Computed values

Q: What does r2SCAN give for intermetallic ScZrZn6 [#187]?
A: The ε_2^inter(3 eV) is 17 and the ε_2^inter(5 eV) is 12.

Task: estimate the r2SCAN result for intermetallic CaCu5Al2 [#71].
Answer: ε_2^inter(3 eV) 5.9 and ε_2^inter(5 eV) 5.2

Q: What does r2SCAN give for Cu2ZrIn [Fm-3m]?
A: The ε_2^inter(0.5 eV) is 0.63, the ε_2^inter(0.75 eV) is 4.0, the ε_2^inter(1 eV) is 8.9, the ε_2^inter(1.25 eV) is 13, the ε_2^inter(1.5 eV) is 17 and the ε_2^inter(2 eV) is 16.

Task: estimate the r2SCAN+rVV10 result for CaIn3Bi4 [C2/m].
Answer: ε_2^inter(0.5 eV) 117, ε_2^inter(0.75 eV) 73, ε_2^inter(1 eV) 54, ε_2^inter(1.25 eV) 47, ε_2^inter(1.5 eV) 37 and ε_2^inter(2 eV) 27

Task: estimate the r2SCAN+rVV10 result for TaNi2TeSe2 [#11].
Answer: ε_2^inter(3 eV) 11 and ε_2^inter(5 eV) 5.6

Task: estimate the r2SCAN+rVV10 result for TlCuAsSe3 [#11].
Answer: ε_2^inter(0.5 eV) 26, ε_2^inter(0.75 eV) 18, ε_2^inter(1 eV) 12, ε_2^inter(1.25 eV) 5.4, ε_2^inter(1.5 eV) 3.5 and ε_2^inter(2 eV) 12

Q: What does r2SCAN give for Mg6RuGa2 [P-62m]?
A: The ε_2^inter(3 eV) is 17 and the ε_2^inter(5 eV) is 2.8.

Task: estimate the r2SCAN result for intermetallic In14GaBi [#123].
Answer: ε_2^inter(3 eV) 5.8 and ε_2^inter(5 eV) 1.2

Task: estimate the r2SCAN result for Ti2Rh3In2 [R-3m].
Answer: ε_2^inter(0.5 eV) 33, ε_2^inter(0.75 eV) 31, ε_2^inter(1 eV) 25, ε_2^inter(1.25 eV) 22, ε_2^inter(1.5 eV) 20 and ε_2^inter(2 eV) 18

Q: What does r2SCAN give for intermetallic Mg2ZrRh [#139]?
A: The ε_2^inter(3 eV) is 13 and the ε_2^inter(5 eV) is 7.7.

Q: What does r2SCAN give for Y2Pt4ZnAl3 [P-4m2]?
A: The ε_2^inter(3 eV) is 7.4 and the ε_2^inter(5 eV) is 7.7.

Q: What does r2SCAN+rVV10 give for BiSn4Te3 [I4/mmm]?
A: The ε_2^inter(3 eV) is 10 and the ε_2^inter(5 eV) is 2.2.

Task: estimate the r2SCAN result for intermetallic Ir2TaIn [#123].
Answer: ε_2^inter(0.5 eV) 30, ε_2^inter(0.75 eV) 19, ε_2^inter(1 eV) 16, ε_2^inter(1.25 eV) 18, ε_2^inter(1.5 eV) 20 and ε_2^inter(2 eV) 29

Task: estimate the r2SCAN result for intermetallic La6RhPd5 [#71].
Answer: ε_2^inter(0.5 eV) 18, ε_2^inter(0.75 eV) 6.6, ε_2^inter(1 eV) 4.8, ε_2^inter(1.25 eV) 9.2, ε_2^inter(1.5 eV) 16 and ε_2^inter(2 eV) 20

Q: What does r2SCAN give for intermetallic Sc4Pd3 [#166]?
A: The ε_2^inter(3 eV) is 7.4 and the ε_2^inter(5 eV) is 11.

Task: estimate the r2SCAN result for intermetallic MgV2Ni9 [#123].
Answer: ε_2^inter(3 eV) 16 and ε_2^inter(5 eV) 6.2